When the reaction Sr-O + H2 → Sr-H + H-O of one molecule with one Sr-O bond in amorphous SrTiO3 (at one 2.55 Å bond picked for a low transition state, with the attacked Sr bonded to 8 O, and the leaving O to 2 Ti and 2 Sr at angles of 99°, 118° and 155° to the bond) is calculated with r²SCAN+rVV10 (remark: this method missed its lab check on reaction energies; a learned potential made the glass; other bonds change too; the search is unsure in glasses with a metal; reducing the cations instead may be far more favourable; the attacked bond doesn't fully break), the free energy of reaction (each gas at 1 bar, 25 °C) is 0.81 eV, the free energy of reaction (each gas at 1 bar, 400 °C) is 1.33 eV and the free energy of reaction (each gas at 1 bar, 900 °C) is 2.02 eV. When Fᵢ migration in hafnium monocarbide in Fm3̄m (lowest-energy state has F occupying a C site with that C displaced, partial pressures of HF and H₂ both 1 bar, assuming dilute solution and no compound) is calculated with RPBE + harmonic transition-state theory on rescaled r²SCAN geometries and vibrations (remark: not checked against measurements; reaching this path from the most stable site may cost more), the log10 of the permeability in atoms/(m s) (100 °C) is -63.6, the log10 of the permeability in atoms/(m s) (400 °C) is -27.3 and the log10 of the permeability in atoms/(m s) (800 °C) is -10.4. We ran r2SCAN on Be on Ni's site in amorphous Ni50Zr50 (mean over sites) (remark: not checked against measurements; a learned potential made the glass; only 2 sites gave a value; sites were chosen for an easy hop of the host's atom) and found that its binding energy to a neighbouring Ni vacancy (positive if they attract) is -0.03 eV and its barrier to hop into a neighbouring Ni vacancy is 0.50 eV. When an O vacancy near the interface of the (001) face of monoclinic ZrO₂ on amorphous SiO₂ (1.8 Å into monoclinic ZrO₂ from interface 2, site bonded to 3 Zr) is calculated with HSE06 (remark: one site in one model; shallow levels aren't counted), the stable charge with the Fermi level at the VBM of monoclinic ZrO2 is 2 e and the stable charge with the Fermi level at the CBM of monoclinic ZrO2 is 0.00 e. When the loss of one Cl atom from adsorbed MoOCl₃ to the Mo(110) surface, leaving MoOCl₂* and Cl*, at a C₂H₅ precoverage of 3.6 per nm² (periodic surface cell of 1.12 square nanometres) is calculated with harmonic transition-state theory on optB88-vdW//rev-vdW-DF2 (remark: the same calculation in rev-vdW-DF2 missed its lab check on clean surfaces' barriers; it may split as it lands; the layer rearranges into a higher form than its reference, and a lower one may exist; may be too fast, as any rise to the separated fragments isn't counted; further bonds break past the saddle), the log10 of the forward rate constant in s⁻¹ (200 °C) is 10.8, the log10 of the forward rate constant in s⁻¹ (300 °C) is 11.1 and the log10 of the forward rate constant in s⁻¹ (400 °C) is 11.3. We ran r2SCAN on an O atom (bonded to 1 In and 2 Ga; 3.56 Å from the defect) (the higher in shift of 2 such) at an O vacancy holding two H (charge +2; as one H on metal and a hydroxyl; the missing O was bonded to 1 In, 1 Ga and 1 Zn; nearest metals Zn at 1.9 Å, Ga at 2.1 Å, In at 2.9 Å, Ga at 3.3 Å and Ga at 3.3 Å) in amorphous oxide with a metal composition of In:Ga:Zn = 1:2:1 (remark: not checked against measurements; a learned potential made the glass; without the cell's charged background, about 0.2 eV higher per unit of positive charge; with the core hole its sign may differ) and found that its initial-state O 1s binding-energy shift (relative to its element's mean in the defect-free film) is -0.03 eV and its initial-state O 1s binding-energy shift (relative to the same atom without the defect) is 0.23 eV. We ran DD-PBE0 on HSE06 geometries on a complex of a C substitutional and a single vacancy in diamond-cubic germanium (S = 1/2 center of roughly Cs symmetry in charge state -1, lattice constants from experiment) (remark: sensitive to the k-mesh) and found that its net spin on all the C atoms is 0.45 electrons and its net spin on all the Ge atoms is 0.55 electrons. We ran DD-PBE0 on HSE06 geometries on a complex of substitutional Cu on the Zn site and substitutional Mg on the Zn site in wurtzite zinc(II) oxide in P6₃mc (charge +1, spin 1, about C1 symmetry, nucleus: Cu with 4 O at 1.89 to 1.90 Å, part of the defect and with the most spin) (remark: transition-metal guests' couplings missed their lab check; the orbital term is left out, and may be large) and found that its axial ⁶³Cu hyperfine coupling b (A∥ = a + 2b) is 42.0 MHz. When the gas-phase oxidative addition Rh(MeCp) + CH3OH → RhH(CH3O)(MeCp) is calculated with CCSD(T)//ωB97X-D3(BJ) (remark: the same calculation in ωB97M-V missed its lab check on transition metals' reaction enthalpies), the reaction enthalpy at 298 K is -141.0 kJ/mol. We ran optB88-vdW//rev-vdW-DF2 on the reaction Ru(CH2CHCH2)2(cod)* → Ru(CH2CHCH2)2* + cod* on Ru(0001) precovered with 7.5 CO per nm² (1.59 nm² cell, cod: 1,5-cyclooctadiene) (remark: the same calculation in rev-vdW-DF2 missed its lab check on clean surfaces' barriers; only an estimate, as no saddle converged) and found that its activation barrier from the adsorbed reactant is 2.54 eV and its energy of the transition state relative to the gas-phase reactant is 0.82 eV. We ran harmonic transition-state theory on rev-vdW-DF2 on the reaction MoOI4* → MoOI3* + I* on Mo/Si-terminated tetragonal MoSi2(110) (remark: this method missed its lab check on barriers) and found that its log10 of the forward rate constant in s⁻¹ (200 °C) is 10.7, its log10 of the forward rate constant in s⁻¹ (300 °C) is 11.0, its log10 of the forward rate constant in s⁻¹ (400 °C) is 11.3, its log10 of the backward rate constant in s⁻¹ (300 °C, per site at unit coverages) is 5.8 and its log10 of the reaction probability per collision from the gas (300 °C) is 0.0. When Ti on Zr's site next to a vacancy of O in monoclinic ZrO2 in P21/c (charge -1, spin 1/2, on the O site with 3 Zr at a mean 2.09 Å, about C1 symmetry, nucleus: Zr with 6 O at 2.04 to 2.29 Å, 3.85 Å from the atom with the most spin) is calculated with HSE06 (remark: hardly checked against measurements for such a metal; the isotropic part lacks core polarization), the axial ⁹¹Zr hyperfine coupling b (A∥ = a + 2b) is 3.98 MHz. When an excess Pd atom in non-crystalline Ti₄₇N₃₃O₂₀ (inserted into the largest voids, then relaxed, average over sites) is calculated with r2SCAN (remark: not checked against measurements; a learned potential made the glass), the solution energy (against bulk Pd) is 1.22 eV. We ran LAK on r²SCAN geometries on diamond (Fd-3m) with 1.56% of the C atoms replaced by Sb (2.8×10²¹ cm⁻³) (periodic dopants in the neutral charge state, lattice vectors of the r2SCAN-relaxed undoped host, spin-orbit effects omitted) (remark: not checked against measurements) and found that its number of free electrons per dopant is 1. We ran RPBE ΔSCF on r²SCAN+rVV10 geometries on a surface Si atom (bonded to 4 Ni and Si, and to C of the adsorbate; 0.1 Å above the adsorbate-free surface's top heavy atom) beside intact adsorbed CF3 on bare Pnma-NiSi(010) (shortest cell edge along b) (surface coverage 0.89 nm⁻²) (remark: its lab check passed, but had no case like this; the thin slab distorts; the surface is metastable, as it has a lower form; at best metastable, as a reacted form is lower) and found that its core-level Si 2p3/2 binding energy (from the Fermi level, calibrated to one measured line) is 99.42 eV and its core-level Si 2p3/2 binding-energy shift (relative to the substrate's own line) is -0.25 eV. When a C atom (bonded to O and 2 C) of intact adsorbed acetylacetone (enol) on bare Pt(111) surface (surface coverage 0.94 nm⁻²) is calculated with r²SCAN ΔSCF on r²SCAN+rVV10 geometries (remark: its lab check passed, but had no case like this), the core-level C 1s binding energy (from the Fermi level, calibrated to one measured line) is 285.74 eV.